{"formula": "(111)-oriented IrPtBrCl7 surface", "sg": "C222, no. 21", "xc": "r2SCAN+rVV10", "remark": "may be polar", "surface energy per unit area [J m⁻²]": 0.30}
{"formula": "dimerized H3CO–Si(O)(O)–O–Si–F surface", "xc": "Quantum ESPRESSO (PBE, equivalent core)", "Si 2p binding energy shift of the right atom [eV]": 2.18}
{"formula": "TiAgLaO4", "sg": "P4/nmm, no. 129", "xc": "r2SCAN", "formation enthalpy [eV atom⁻¹]": -2.81}
{"formula": "Ac2O2Te", "sg": "I4/mmm", "case": "(001) surface", "xc": "r2SCAN+rVV10", "surface energy per unit area [J m⁻²]": 0.86}
{"formula": "α-AlLiO2", "case": "H_{i} defect", "xc": "r2SCAN", "binding energy of a single interstitial H atom [eV]": -3.62, "excess volume of the cell with one added H atom over the pristine cell [Å³]": 7.2, "change in the cell's net magnetic moment due to a single hydrogen interstitial [μ_B]": 1}
{"formula": "AlTmO3", "sg": "P63/mmc, no. 194", "xc": "PBEsol", "average volume per atom [Å³ per atom]": 11.3}
{"formula": "PtIrNb", "sg": "Imm2, no. 44", "xc": "r2SCAN", "formation enthalpy [eV atom⁻¹]": -0.58}
{"formula": "AlReSi", "sg": "I4mm, no. 107", "xc": "r2SCAN", "average volume per atom [Å³ per atom]": 13.5}